DFT (PBE) predicts that the (110) surface of AlSb in F-43m (11.0 Å film) has a γ_surf of 0.56 J/m^2.

DFT (PBE) predicts that the (100) surface of ScInN2 in C2/m (14.5 Å film) (remark: doubtful: it includes the strain energy of another functional's geometry) has a γ_surf of 1.91 J/m^2.